First-principles data

Sr2RhCuO6, (100)-cut slab, t ≈ 10 Å, outermost O atoms replaced with N by PBEsol -> WF 5.04 eV
NaH3O2 [#61], 2D sheet, 1 layer thick by optB88-vdW -> calculated bandgap 4.84 eV
AgSbSeS2 [#8] by HSE06 (remark: doubtful: it includes the strain energy of another functional's geometry) -> excess enthalpy over a mechanical mixture of C2/m AgSbSe3 and C2/m AgSbS3 4.493 meV per atom
RuPdGeSi [Pmn21], Pb substituting for Si, 1 in 8 by PBEsol -> substitution energy E_sub 2.45 eV
silicon(IV) oxide (SiO2) [#40] by DD-PBE0 -> calculated maximum bandgap in the neighbourhood of the Fermi energy 10.56 eV, calculated energy gap between occupied and unoccupied states 10.56 eV; vs experiment: SiO2 (α-quartz, P3121): band gap 8.9 eV
CuInGa4Se8 [#111], As on the Se site (AsSe) (next to 1 Cu and 2 Ga), 1 of 16 replaced by r²SCAN -> cell parameter a 5.473 angstrom, lattice constant c 11.54 angstrom, average nearest-neighbor distance at the 3-coordinate dopant site 2.384 angstrom, relative variation of the volume per atom 0.011 %
cubic monocalcium silicate perovskite [#221], Pb on the Ca site (PbCa), 12.5% Pb substitution by HSE06 -> cell parameter a 3.585 angstrom, average nearest-neighbor distance at the 12-coordinate dopant site 2.585 angstrom, relative variation of the volume per atom 1.527 %
V5Mo4Rh [#123], (110) slab, 8.6 Å thick film by r²SCAN -> WF 4.68 eV